[HSE12s] intermetallic LaRhPt (Imma): density of states within about 0.2 eV of the Fermi level = 0.583 states/eV per atom